Formula & Symmetry & Case & Functional & Remark & Result \\
\hline
TiNb2CN2 & P-3m1 & - & r2SCAN & - & phonon contribution to the basal-plane electrical resistivity at 300 K 40.85 micro-ohm cm; phonon-limited electrical resistivity ρ$_{c}$ at 300 K 42.43 micro-ohm cm; electron-phonon interaction constant lambda 1.613; mean free path l$_{e}$ of conduction electrons at 300 K 1.724 nm \\
MgBeC$_{4}$ & Cmmm, no. 65 & - & HSE06 & - & calculated band gap 3.24 eV \\
ordered Sc$_{0.6}$Ga$_{0.4}$N & R-3m, no. 166 & in the Sc$_{3}$In$_{2}$N$_{5}$ lattice & r2SCAN & - & nearest-neighbor distance averaged over all atoms 2.270 Å; avg. NN distance at the Ga site (6 neighbors) 2.249 Å \\
zincblende SiC & - & +4.5% equibiaxial strain in (111) & LAK & - & strain energy per atom 71.40 meV per atom; mean in-plane stress (negative in compression) 22.49 GPa \\
ordered In$_{0.5}$Al$_{0.5}$P$_{0.25}$Sb$_{0.75}$ & R3m, no. 160 & -1% equibiaxial strain in (0001) & r2SCAN & - & lattice strain Δd/d$_{0}$ of the (0001) planes 0.546 % \\
Hf$_{2}$V$_{2}$W$_{3}$ & R-3m, no. 166 & in the Ti$_{2}$V$_{2}$W$_{3}$ lattice & PBEsol & - & phonon contribution to the basal-plane electrical resistivity at 300 K 27.65 micro-ohm cm; phonon-limited electrical resistivity ρ$_{c}$ at 300 K 24.15 micro-ohm cm; electron-phonon interaction constant lambda 0.789; mean free path l$_{e}$ of conduction electrons at 300 K 3.052 nm \\
GeSSe & Cc & - & PBEsol & - & ε$_{s}$ 10.4 \\
Ti$_{2}$CN & Pnnm, no. 58 & - & r2SCAN & - & density of states within about 0.2 eV of the Fermi energy 0.393 states/eV per atom \\
Co4PdPt3 & I4/mmm & - & PBEsol & - & frequency of the lowest Γ-point optical mode (negative values denote imaginary frequencies) 21.16 cm^-1 \\
LaAgOSe & P4/nmm, no. 129 & +1% [001] uniaxial strain & r2SCAN & - & ε$_{s}$ 22.3 \\
LuAg$_{2}$GaS$_{4}$ & I-4, no. 82 & - & DD-RSH-CAM & - & calculated band gap 3.36 eV \\
zircon GdVO$_{4}$ & - & - & HSE06 & - & largest local magnetic moment (spin contribution) 6.949 Bohr magnetons \\
MnZnGe & P4/nmm & - & HSE06 & not the ground state & frequency of the lowest Γ-point optical mode (negative values denote imaginary frequencies) 68.30 cm^-1 \\
WCr2 & Fmmm & - & TM & - & density of states within about 0.4 eV of the Fermi energy 0.677 states/eV per atom \\
ScAgSe2 & R3m & +3% uniaxial strain along [0001] & r2SCAN+D3(BJ)-ATM & - & calculated E$_{g}$^dir 1.531 eV \\
MoPtAl$_{2}$ & P4/mmm, no. 123 & -3% biaxial strain in (001), no Poisson relaxation & PBEsol & - & frequency of the lowest Γ-point optical mode (negative values denote imaginary frequencies) 128.3 cm^-1 \\